O-deficient site (V_O) with 2 H added, close to the a-La2O3/a-SiO2 interface, 0.5 Å into the amorphous La2O3 from interface 1; DFT-HSE06 (remark: one site in one model; its depth differs with its charge; not checked against measurements); binding energy, positive = bound, referenced to 2 separate H interstitial atoms 3.5 Å into the amorphous SiO2, at E_F = E_C(a-La2O3): -0.43 eV